BiCuO<sub>2</sub> (No. 71) | r2SCAN meta-GGA | calculated bandgap energy: 0.85 eV
Co<sub>3</sub>NiAs<sub>12</sub> (No. 148) | r2SCAN meta-GGA | cell volume per atom: 17.4 Å^3/atom
RhSi<sub>3</sub>P<sub>3</sub> (No. 1) | r2SCAN meta-GGA | valence-band separation E<sub>v1</sub> − E<sub>v2</sub>: 0.35 eV
Mn<sub>2</sub>Fe<sub>3</sub>Sb(PO<sub>4</sub>)<sub>6</sub> (No. 146) | r2SCAN+U | 3d orbital population per Mn atom (occupied states): 5.1 | occupied Mn 3d band center relative to the valence band maximum: -2.09 eV | 3d orbital population per Fe atom (occupied states): 5.6 | occupied Fe 3d band center relative to the valence band maximum: -6.09 eV | 5s orbital population per Sb atom (occupied states): 0.7 | occupied Sb 5s band center relative to the valence band maximum: -10.91 eV
Sr<sub>3</sub>Ce<sub>2</sub>ThBi<sub>6</sub> (No. 12) | r2SCAN+rVV10 | ΔH<sub>f</sub>: -1.01 eV per atom
CaMg2FeH8 (P-3m1) | r2SCAN shifted to the HSE06 gap | n(E ⊥ c) at 589 nm: 2.04 | refractive index n in the crystallographic c direction at λ = 589 nm: 2.01
YbCdP<sub>2</sub>O<sub>7</sub> (No. 2) | r2SCAN meta-GGA | Yb local moment: 0.13 μB
Ba<sub>2</sub>La<sub>4</sub>Bi<sub>3</sub>N<sub>2</sub> (No. 139) | r2SCAN+rVV10 | elastic modulus c<sub>11</sub>: 97.2 GPa | elastic modulus c<sub>12</sub>: 50.0 GPa | elastic modulus c<sub>13</sub>: 24.4 GPa | elastic modulus c<sub>33</sub>: 82.4 GPa | elastic modulus c<sub>44</sub>: 18.6 GPa | elastic modulus c<sub>66</sub>: 46.5 GPa
RuIrP (No. 216) | r2SCAN meta-GGA | reflectivity at 450 nm: 45 % | reflectivity at 550 nm: 45 % | reflectivity at 633 nm: 68 % | reflectivity at 650 nm: 74 %
Sr<sub>4</sub>In<sub>3</sub> (No. 148) | r2SCAN meta-GGA | electronic density of states at the Fermi level N(E<sub>F</sub>): 0.59 per eV per atom
Na<sub>6</sub>MoN<sub>4</sub> (No. 186) | r2SCAN meta-GGA | energy above hull (E<sub>hull</sub>): 0.0 meV atom⁻¹ | cohesive energy: 3.25 eV per atom | density: 3.01 g/cm³
K<sub>3</sub>TiBr<sub>6</sub> (No. 14) | r2SCAN+U+rVV10 | electron mass 7° off the ab-plane normal: 15 m_0 | b-axis electron effective mass: 24 m_0 | effective mass of electrons at an angle of 7° to the crystallographic a axis: 35 m_0
pyroxene CaNiGe<sub>2</sub>O<sub>6</sub> | r2SCAN+U | main component V<sub>zz</sub> of the EFG tensor at Ca: 3.02 ×10²¹ V/m² | asymmetry parameter of the electric field gradient at Ca: 0.66 | abs(C<sub>Q</sub>) for Ca: 2.98 MHz | highest nuclear quadrupole resonance frequency of calcium: 0.608 MHz | main component V<sub>zz</sub> of the EFG tensor at Ni: -0.71 ×10²¹ V/m² | asymmetry parameter of the electric field gradient at Ni: 0.29
In3Ga4Sn (Pmmn) | r2SCAN meta-GGA | interband part of Im ε(ω) at a photon energy of 3 eV: 8.1 | interband part of Im ε(ω) at a photon energy of 5 eV: 1.7
Cu<sub>8</sub>Al<sub>2</sub>Si (No. 12) | r2SCAN meta-GGA | elastic modulus c<sub>44</sub>: 88.3 GPa | elastic modulus c<sub>55</sub>: 26.6 GPa | elastic modulus c<sub>66</sub>: 92.4 GPa | elastic modulus c<sub>15</sub>: -32.1 GPa | elastic modulus c<sub>25</sub>: 15.0 GPa | elastic modulus c<sub>35</sub>: 17.7 GPa
KLiBaZnF6 (F-43m) | r2SCAN meta-GGA | valence-band separation E<sub>v1</sub> − E<sub>v2</sub>: 0.00 eV
V<sub>2</sub>MoB<sub>2</sub> (No. 127) | r2SCAN meta-GGA | colour parameter L*: 79 | CIE a*: -1 | CIELAB b*: -1 | C* (CIELAB color): 1
MgPt<sub>6</sub>Bi (No. 123) | r2SCAN meta-GGA | 5d orbital population per Pt atom (occupied states): 9.1 | E<sub>F</sub>-referenced center of mass of the occupied Pt 5d partial DOS: -3.27 eV | 6s orbital population per Bi atom (occupied states): 1.8 | E<sub>F</sub>-referenced center of mass of the occupied Bi 6s partial DOS: -11.33 eV | 6p orbital population per Bi atom (occupied states): 2.9 | E<sub>F</sub>-referenced center of mass of the occupied Bi 6p partial DOS: -5.52 eV
Ca<sub>3</sub>Ni<sub>3</sub>Zn (No. 63) | r2SCAN meta-GGA | bulk modulus K: 60 GPa
BaZnAsH (P3m1) | r2SCAN meta-GGA | cell volume per atom: 20.6 Å^3/atom
CuSeS (No. 31) | r2SCAN meta-GGA (remark: metallic, and in good metals electrons carry most of the heat) | B/G: 2.60 | speed of sound (longitudinal): 4.69 km/s | transverse wave speed c<sub>T</sub>: 2.36 km/s | mean sound velocity v<sub>m</sub>: 2.65 km/s | T<sub>D</sub>: 301 K | glass limit of κ<sub>lat</sub>: 0.76 W/(m K)
Ca<sub>2</sub>PtZn<sub>4</sub>Ga<sub>3</sub> (No. 115) | r2SCAN meta-GGA | real part of the dielectric constant at a wavelength of 633 nm: -6.5 | imaginary part of the dielectric function at 633 nm: 16
TaPd<sub>9</sub>Sb<sub>2</sub> (No. 123) | r2SCAN meta-GGA | colour parameter L*: 82 | CIE a*: 0.00 | CIELAB b*: 6 | C* (CIELAB color): 6
Cs₂RuCl₅F (I4mm) | r2SCAN+rVV10 | CBM effective mass: 40.00 m_0
KScS2 (R-3m) | r2SCAN shifted to the HSE06 gap | RI (long-wavelength limit): 2.24 | optical dielectric constant: 5.01 | index of refraction n for 589 nm light: 2.36 | double refraction at long wavelengths: 0.141 | Δn at 589 nm: 0.186 | Abbe number: 13
In2GaF5 (C2/c) | r2SCAN+rVV10 | b-axis electron effective mass: 0.46 m_0 | electron effective mass along a direction 3° from [001]: 0.60 m_0 | electron effective mass m* along a direction tilted 3° from the reciprocal axis a*: 0.69 m_0
RbSrIrH<sub>6</sub> (No. 216) | r2SCAN shifted to the HSE06 gap with spin–orbit coupling | RI (long-wavelength limit): 1.86 | optical dielectric constant: 3.46 | index of refraction n for 589 nm light: 1.90 | Abbe number: 31 | direct-transition absorption onset at α = 1 × 10⁴ cm⁻¹: 4.72 eV | calculated excess of the optical onset over the energy gap: 0.63 eV
TaNb6 (I4/mmm) | r2SCAN meta-GGA | plasma energy ħω_p: 8.24 eV | root-mean-square Fermi velocity: 5.83 ×10⁵ m/s | ρλ: 4.50 ×10⁻¹⁶ Ω m² | plasma frequency along the direction where it is lowest: 7.84 eV | ω<sub>p</sub>,max: 8.43 eV | best-axis ρλ: 4.24 ×10⁻¹⁶ Ω m²
CuZnNiF<sub>6</sub> (No. 102) | r2SCAN+U | ΔH<sub>f</sub>: -2.23 eV per atom
TlGaF<sub>4</sub> (No. 15) | r2SCAN meta-GGA | CBM effective mass: 0.54 m_0
CrFeRh<sub>4</sub>Ga<sub>2</sub> (No. 123) | r2SCAN meta-GGA | product of resistivity and electron mean free path along the least favourable axis: 52.9 ×10⁻¹⁶ Ω m² | transport spin polarization: 86 %
C<sub>17</sub>H<sub>13</sub>BrN<sub>4</sub>O<sub>2</sub> (No. 2) | r2SCAN+rVV10 | main component V<sub>zz</sub> of the EFG tensor at Br: 73.7 ×10²¹ V/m² | asymmetry parameter of the electric field gradient at Br: 0.16 | abs(C<sub>Q</sub>) for Br: 550 MHz | highest nuclear quadrupole resonance frequency of bromine: 276 MHz